Within PBEsol ΔSCF on r2SCAN+rVV10 geometries, a surface In atom (bonded to 4 O, and to 2 F of the adsorbate; 1.3 Å below the adsorbate-free surface's top heavy atom) beside intact adsorbed MoF6 on amorphous InGaZnO4 with a surface OH density of 6.9 nm⁻² (coverage 0.86 per nm²) (remark: its lab check passed, but had no case like this; one small patch, and a learned potential made the glass; the surface is metastable, as it has a lower form; its calibration, in a metal, may not carry over; at best metastable, as a reacted form is lower; a bond of the surface opens) is found to have a core-level In 3d5/2 binding energy (from the vacuum level of the adsorbate-free surface, calibrated to one measured line) of 449.52 eV.
A surface In atom (bonded to 3 P, and to S of the adsorbate; 0.4 Å below the adsorbate-free surface's top heavy atom) beside intact adsorbed EtSH on bare InP(110) (coverage 0.68 per nm²) was studied in HSE06 ΔSCF on r2SCAN+rVV10 geometries (remark: its lab check passed, but had no case like this; its calibration, in a metal, may not carry over), where its core-level In 3d5/2 binding energy (from the vacuum level of the adsorbate-free surface, calibrated to one measured line) equals 449.28 eV.
Within PBEsol ΔSCF on r2SCAN+rVV10 geometries, a surface In atom (bonded to 6 O; 0.8 Å below the surface's top heavy atom) of bare bixbyite In2O3(111) (remark: its calibration, in a metal, may not carry over) is found to have a core-level In 3d5/2 binding energy (from the vacuum level, calibrated to one measured line) of 448.86 eV.